First-principles data

Q: What does DFT (r2SCAN) give for scheelite-type ReAgO4?
A: The formation energy is -1.41 eV per atom.
Experiment gives it a formation enthalpy of -176 kcal/mol (298 K).

Q: What does r²SCAN+rVV10 give for Cs3BiO4 in Pnma?
A: The formation energy is -1.44 eV per atom.

Q: What does RPBE give for Ta2Sr7O12(10-10) surface in #155?
A: The adsorption energy of C by RPBE is 4.17 eV.

Q: What does r²SCAN+U give for the (11-22) surface of BaMnO2 in P3121?
A: The surface energy is 0.90 J/m².

Q: What does DFT (r2SCAN) give for Y2LiBr3 in #139?
A: The shear modulus is 18 GPa and the Young's modulus is 45 GPa.

Task: estimate the r²SCAN+rVV10 result for Be2GeTe4 in I-4.
Answer: volume 26.5 Å³ per atom

Task: estimate the revTPSS result for GaNi3TbB in #191.
Answer: formation energy -0.59 eV per atom

Q: What does r²SCAN+rVV10 give for the (310) surface of Gd3ZnO in Pm-3m?
A: The work function is 3.04 eV.

Task: estimate the hybrid DFT (HSE06) result for In8CAs7HS31 in #1.
Answer: calculated band gap 2.43 eV

Q: What does DFT (r2SCAN) give for Zr7Lu8N6(0001) surface in #166?
A: The surface energy is 1.55 J/m².

Q: What does DFT (r2SCAN) give for Cu5Pd4 in #139?
A: The volume is 13.1 Å³ per atom.

Q: What does DFT (r2SCAN) give for Ni3Hf3Sb4 in #220?
A: The volume is 18.5 Å³ per atom.

Q: What does DFT (r2SCAN) give for AlLa12Ge8Si3 in #38?
A: The density is 6.06 g/cm³, the energy above competing phases is 42 meV/atom, the cohesive energy is 4.86 eV/atom and the states at Fermi level is 0.47 per eV per atom.

Task: estimate the r²SCAN+rVV10 result for CO4SF2(112) surface in #101.
Answer: surface energy 0.13 J/m²

Task: estimate the PET-MAD, on structures that it relaxed and DFT didn't result for SnAl4InRh6(001) surface in #47 (remark: on (001), next to Rh).
Answer: energy of H2's fragments side by side by a learned potential, which relaxed the structures 0.06 eV

Task: estimate the DFT (r2SCAN) result for Ti6ON5 in #12.
Answer: volume 9.6 Å³ per atom